DFT results

Crystal & Space group & Case & Method & Remark & Result \\
\hline
wurtzite BeO & P63mc & In migration by the interstitial mechanism, path: the lowest for long-range travel, charge +1 & DFT (r2SCAN) & a rival form or path lies close; not checked against measurements & pressure derivative of the migration barrier, dE_m/dP 4.1 Å^3; ∂E$_m$/∂ε$_{biax}$ in the (001) plane, tensile strain positive -1 meV/%; lower limit over orientations of the slope of hopping barrier versus tensile strain, uniaxial loading along [100] -14 meV/%; upper limit over orientations of the slope of hopping barrier versus tensile strain, uniaxial loading along [100] 20 meV/% \\
ZrCl4 adsorbed on bare Ag(111) & - & coverage 0.87 per nm², intact & r²SCAN+rVV10 & - & Q$_{Bader}$(adsorbate), net -0.29 e; adsorption-induced work function change 0.59 eV \\